4H-SiC (P63mc) with a substitutional Te concentration of 1.0×10²¹/cm³ (2.08% of C lattice sites), periodic array of neutral dopants, site beside 4 Si (hexagonal), at the undoped r2SCAN lattice, site symmetry m, no spin-orbit coupling; DFT-r2SCAN (remark: not checked against measurements; another form is close in energy, and other methods may prefer it); calculated average position of the impurity-derived gap band with respect to the valence band top 1.88 eV; calculated low-energy edge of the impurity band in the forbidden gap, measured from the VB top 1.46 eV; calculated upper edge of the dopant-induced band in the gap with respect to the valence-band maximum 2.02 eV; electron occupancy of the impurity band in the bandgap 100 %; percentage tellurium character of the dopant-induced band in the gap 6 %; combined contribution of the sites adjacent to the Te dopant to the in-gap defect band 24 %
gas-phase reaction V(NH2)⁻ → V⁻ + NH2; ωB97M-V//ωB97X-D3(BJ) (remark: not checked against measurements); dissociation energy (T = 0 K) 3.49 eV
amorphous Ga-Zn-O with Ga:Zn = 1:5, Zn atom (neighbours O at 1.83, 1.93 and 2.02 Å; nearest metal Zn at 2.80 Å; 3.68 Å from the defect) at an O vacancy holding one H (charge 0; as H on metal; the missing O was bonded to 4 Zn; nearest metals Zn at 1.7 Å, Zn at 2.1 Å, Zn at 2.2 Å, Zn at 2.7 Å and Ga at 3.2 Å); LAK on r2SCAN geometries (remark: not checked against measurements; a learned potential made the glass; it may ionize in a larger cell; the isotropic part lacks core polarization; this form is never the stable one in HSE06); zinc-67 isotropic hyperfine constant 29.5 MHz; ⁶⁷Zn hyperfine coupling Axx (smallest-magnitude principal value) 28.9 MHz; intermediate-magnitude principal component of the zinc-67 hyperfine interaction 29.0 MHz; ⁶⁷Zn hyperfine coupling Azz (largest-magnitude principal value) 30.6 MHz
the aqueous equilibrium [Zn(H2O)6]²⁺ + C4H5NO4²⁻ ⇌ [Zn(C4H5NO4)(H2O)3] + 3 H2O, ligand, in any protonation state: iminodiacetate; ωB97M-V/SMD//B3LYP-D4 with 12 explicit outer waters plus a DLPNO-CCSD(T) correction found without them (remark: the same calculation in ωB97M-V/SMD missed its lab check; the method's mean absolute error on like measurements is 2.3 log units; a structure keeps a stray imaginary mode); decadic logarithm of the complexation constant at 25 °C 16.1
HfO2 (Pca2₁), (011) orientation, +1% biaxial strain, uniform P reversal, polar ↔ spacer layer exchange; r2SCAN+rVV10; average anion displacement relative to the cations 0.556 Å; average effective charge carried by an anion during switching -1.93 e
Si dopant on the Al sublattice at the (21-30)-plane 180° domain wall in wurtzite AlN, kinked IDB* (one kink per 2½ cells) advancing by kink motion, +2% biaxial strain in the plane normal to the polar axis, defect charge +1, wall area per defect 82 Å²; HSE06 on r2SCAN+rVV10 geometries (remark: not checked against measurements); total barrier to moving the same area of domain wall with no defect present 0.824 eV
gas-phase dissociative ionization e⁻ + MoCl(NCMe)2 → Mo(NCMe)2 + Cl⁺ + 2 e⁻, NCMe: acetonitrile; ωB97M-V//ωB97X-D3(BJ) (remark: not checked against measurements); 0 K thermochemical limit for the reaction 17.45 eV
NH2 adsorbate on the Rh(111) slab with a pre-existing adlayer of 1.3 Cp rings/nm², lateral cell area: 1.57 nm²; r2SCAN+rVV10//rev-vdW-DF2 (remark: the same calculation in rev-vdW-DF2 missed its lab check on clean surfaces; the slab's lower magnetic state isn't used); ΔE_form (ref. NH3(g) and H2(g)) -0.48 eV